Calculated properties

compound; symmetry; case; functional; result
SbS2; #12; +1% isotropic strain within the (001) plane; HSE06+D3(BJ); "calculated minimum vertical band gap 1.158 eV; strain energy per atom 1.406 meV/atom; average in-plane stress (tensile positive) 1.018 GPa"
ordered PtS1.75Te0.25; #160; -; DFT (LDA); calculated minimum vertical band gap 0.719 eV